crystal, case, functional, remark, initial-state C 1s binding-energy shift caused by the defect (mean over 2 atoms 2.9 Å from the defect's centre) [eV], initial-state C 1s binding-energy shift caused by the defect (mean over 2 atoms 3.1 Å from the defect's centre) [eV], initial-state Si 2p binding-energy shift caused by the defect (mean over 2 atoms 3.2 Å from the defect's centre) [eV], initial-state C 1s binding-energy shift caused by the defect (one atom 3.3 Å from the defect's centre) [eV], initial-state Si 2p binding-energy shift caused by the defect (one atom 3.4 Å from the defect's centre) [eV]
SiO2 on the polar faces of 4H-SiC, "interstitial C (charge +1; spin moment 1 μB; 4.3 Å into the 4H-SiC from the interface at the Si face (0001) of 4H-SiC; nearest its centre are C at 0.0 Å, C at 1.3 Å and Si at 1.8 Å) in a stack", PBEsol on HSE06 geometries, atoms' shifts narrowly missed their lab check; one small model of the interface, 0.39, 0.61, 0.36, 0.76, 0.40